Computed values

TiCp adsorbed on Si/Ti-terminated C54-TiSi2(131) (axes a < b < c) by rev-vdW-DF2 => shortest interfacial Ti–Si bond, adsorbate Ti to surface Si 2.51 Å, shortest Ti(adsorbate)–Ti(surface) bond length 2.87 Å, shortest interfacial C–Ti bond, adsorbate C to surface Ti 2.56 Å, r_max(Ti–C), adsorbate-internal bonds 2.37 Å, length of the longest C-C bond within the adsorbed species 1.44 Å